Computed values

When the Sb_{In} (q = 0) defect (next to 1 Sb and 5 Se) in In₃SbSe₂ [I4/mmm] (30-atom cell, from the pure elements) is calculated with SOGGA (remark: doubtful: it includes the strain energy of another functional's geometry), the defect formation energy is 0.69 eV.

We ran optB88-vdW on the V_{In} (q = 0) defect in GaIn₂P₂As [P3̄m1] (24-atom cell, from the pure elements) (remark: doubtful: it includes the strain energy of another functional's geometry) and found that its defect formation energy is 1.27 eV.

We ran r2SCAN on the V_{Se} (q = 0) defect (next to 4 Pb and 2 Sn) in SnPb₂S₂Se [Pm] (24-atom cell, from the pure elements) and found that its defect formation energy is 2.24 eV.

When a neutral Li interstitial in ScCr2AlO6 [R3] (40-atom cell, from the pure elements) is calculated with PBEsol, the defect formation energy is 0.06 eV.

When the Oᵢ (q = 0) defect in MoTaCN [P3̄m1] (32-atom cell, from the pure elements) is calculated with r2SCAN, the defect formation energy is 0.84 eV.

We ran r2SCAN on the Hᵢ (q = 0) defect in CrCu₆O₈ [Fm3̄m] (30-atom cell, from the pure elements) (remark: doubtful: it includes the strain energy of another functional's geometry) and found that its defect formation energy is -0.08 eV.

When the Nᵢ (q = 0) defect in In₄Cu [C2/m] (30-atom cell, In-rich) is calculated with HSE06 (remark: doubtful: it includes the strain energy of another functional's geometry), the defect formation energy is 1.33 eV.

We ran HSE06 on a neutral S vacancy (next to 2 Cd and 4 Mg) in Mg2Cd2S3Te [Cmmm] (32-atom cell, from the pure elements) (remark: doubtful: it includes the strain energy of another functional's geometry) and found that its defect formation energy is 3.14 eV.